DFT results

| crystal | space group | method | result |
|---|---|---|---|
| Ti5MnSb3(11-20) surface | P6_3/mcm | DFT-r2SCAN | WF 4.16 eV |
| Bi2PtO6 | P6_3/mcm | r²SCAN+rVV10 | atomic volume 16.7 Å^3/atom |